First-principles data

Crystal	Symmetry	Theory	Lattice parameter along the a axis [Å]	Lattice parameter c [Å]	D_calc [g/cm³]	Average nearest-neighbor distance [Å]	Average distance d_avg from Co to the 10 nearest atoms [Å]	experiment
CoSn₂	#140	r2SCAN	6.311	5.428	9.106	2.715	2.715	a = 6.361, c = 5.45 Å (tetragonal)